Task: estimate the r2SCAN result for hexagonal ZrCrAlC (P-6m2, hexagonal).
Answer: lattice constant a 3.132 Å and lattice constant c 13.74 Å

Task: estimate the HISS result for a neutral Pd-site vacancy (V_Pd) in trigonal Mg3Y3RhPd2 (P31m, trigonal) (27 atoms per supercell).
Answer: density of states within about 0.4 eV of the Fermi level 0.576 states/eV per atom

Q: What does r2SCAN give for orthorhombic MgPdAu6(110) surface (Fmmm, orthorhombic) (11.7 Å thick layer)?
A: The surface energy is 0.96 J/m2.

Q: What does HSE06 give for monoclinic LaTaO4 (P21/c, monoclinic)?
A: The calculated widest gap near the Fermi level is 4.999 eV and the calculated gap between filled and empty levels is 4.999 eV.

Q: What does r2SCAN+D3(BJ) give for Mo2Re2S5Se3 (Pm)?
A: The density is 7.128 g/cm³, the mean distance to the nearest neighbour is 2.408 Å, the lattice constant a is 5.592 Å, the lattice constant b is 3.181 Å, the lattice constant c is 12.59 Å and the β of the conventional cell is 90.37 °.

Task: estimate the HSE06 result for orthorhombic FrTe (Pbam, orthorhombic).
Answer: calculated widest gap near the Fermi level 1.812 eV and calculated gap between filled and empty levels 1.812 eV

Task: estimate the r2SCAN+rVV10 result for tetragonal Ba2LaAu (P4mm, tetragonal).
Answer: volume 41.6 Å³/atom

Q: What does MACE-MPA-0 (machine-learned potential) give for rhombohedral ordered PbS0.5Te0.5 (R3m, rhombohedral)?
A: The formation energy is -0.41 eV/atom.

Q: What does r2SCAN give for tetragonal BaNbRhAs2 (I-4m2, tetragonal)?
A: The lattice constant a is 4.099 Å, the lattice constant c is 13.59 Å, the density is 7.026 g/cm³, the mean distance to the nearest neighbour is 2.732 Å and the shortest distance between two atoms is 2.551 Å.

Q: What does B1WC give for trigonal Pt4Ag2Se3S3 (P3m1, trigonal)?
A: The calculated band gap is 0.86 eV.

Task: estimate the r2SCAN result for the (100) surface of Mo2RuNi (I4/mmm) (5.7 Å film).
Answer: surface energy 3.10 J/m2

Q: What does LDA give for neutral antisite Fe on the Ta sublattice (Fe_Ta) in cubic TaRuFeAl (F-43m, cubic) (32 atoms per supercell)?
A: The net spin moment of the cell is 3.074 μB and the largest spin moment on one atom is 2.538 μB.

Q: What does LDA give for NaTaBr6 (C2/m)?
A: The calculated band gap is 1.80 eV.

Task: estimate the MACE-MPA-0 (machine-learned potential) result for tetragonal NiAu2 (I4/mmm, tetragonal).
Answer: formation energy 0.06 eV/atom

Task: estimate the HSE06 result for monoclinic ordered Mg0.25Zn0.75S (Cm, monoclinic).
Answer: volume 20.7 Å³/atom

Task: estimate the LDA result for tetragonal SrNi2Sb2(100) surface (P4/nmm, tetragonal) (6.7 Å thick layer).
Answer: density of states within about 0.2 eV of the Fermi level 0.808 states/eV per atom

Task: estimate the LDA result for Sb substituting for Mo in WC-type MoN (P-6m2) (12.5% Sb).
Answer: density of states within about 0.4 eV of the Fermi level 0.496 states/eV per atom

Task: estimate the PBEsol result for tetragonal Sr4Au2N (I4/mmm, tetragonal).
Answer: density of states within about 0.2 eV of the Fermi level 0.466 states/eV per atom, shear modulus (Hill average) 17.83 GPa, Young's modulus (Hill average) 46.60 GPa, elastic constant C11 77.83 GPa, elastic constant C12 13.00 GPa and elastic constant C13 27.75 GPa

Task: estimate the r2SCAN result for monoclinic NaSbSeS (P2/m, monoclinic).
Answer: onset of strong absorption (10 per μm) 2.178 eV, reflectance at 589 nm 36.95 %, refractive index at 589 nm 4.050, extinction coefficient at 589 nm 0.442, refractive index at 193 nm 0.534 and extinction coefficient at 193 nm 1.919

Task: estimate the DD-r2SCANH result for substitutional Br on the O site (Br_O) (site 2 of 2) in rhombohedral La3BiO6 (R-3, rhombohedral) (1 of 24 replaced) (remark: doubtful).
Answer: calculated widest gap near the Fermi level 2.391 eV

Task: estimate the PBEsol result for the neutral O interstitial (O_i) in trigonal TaMoCN (P-3m1, trigonal) (32 atoms per supercell).
Answer: density of states within about 0.4 eV of the Fermi level 0.331 states/eV per atom

Q: What does SOGGA give for tetragonal Ba4Mg5La(110) surface (P4/mmm, tetragonal) (5.9 Å thick layer) (remark: doubtful)?
A: The density of states within about 0.2 eV of the Fermi level is 1.271 states/eV per atom.

Task: estimate the HSE06 result for substitutional In on the Sn site (In_Sn) in tetragonal Zn2SnSe4 (I-42m, tetragonal) (1 of 5 replaced) (remark: doubtful: the run may have ended in a false, metastable or unconverged electronic or spin state).
Answer: substitution energy 0.77 eV

Task: estimate the HISS result for the (001) surface of UB12 (Fm-3m) (7.4 Å film).
Answer: calculated band gap 0.00 eV
In the lab, bulk UB12 (cubic UB12 type, Fm-3m) shows a band gap of 0 eV (a metal, no gap).

Q: What does PBEsol give for hexagonal Co2PdNi (P-6m2, hexagonal)?
A: The volume is 11.6 Å³/atom.

Task: estimate the r2SCAN result for substitutional Ge on the Si site (Ge_Si) in wurtz-stannite Cu2ZnSiS4 (1 of 4 replaced).
Answer: lattice constant a 7.338 Å, lattice constant b 6.429 Å, lattice constant c 6.129 Å, mean distance from the doped site to its 4 nearest neighbours 2.242 Å and change in volume per atom 0.875 %

Q: What does LDA give for trigonal In3Sb2(10-10) surface (P-3m1, trigonal) (8.5 Å thick layer)?
A: The density of states within about 0.2 eV of the Fermi level is 0.429 states/eV per atom.

Task: estimate the HSE06 result for anti-B-sesquioxide-type Mg3N2 (C2/m).
Answer: calculated band gap 2.66 eV
When Mg3N2 (anti-bixbyite, Ia-3) is measured, the band gap is 2.8 eV.

Task: estimate the r2SCAN result for tetragonal Ba2MgCu2 (P4/mbm, tetragonal).
Answer: density of states within about 0.4 eV of the Fermi level 0.672 states/eV per atom

Q: What does optB88-vdW give for Mo substituting for Cd in cinnabar-type CdTe (P3121) (1 in 12) (remark: doubtful: it includes the strain energy of another functional's geometry)?
A: The substitution energy is 2.54 eV.

Q: What does LDA give for substitutional I on the Se site (I_Se) in tetragonal MgCu2SnSe4 (P-42m, tetragonal) (1 of 16 replaced) (remark: doubtful: the average over energy may be far from the value at the Fermi level itself, and can even change the other way)?
A: The density of states within about 0.4 eV of the Fermi level is 0.154 states/eV per atom.

Task: estimate the HSE06+D3(BJ) result for BaPb2C2O6F2 (R-3m).
Answer: calculated widest gap near the Fermi level 5.436 eV and calculated gap between filled and empty levels 5.436 eV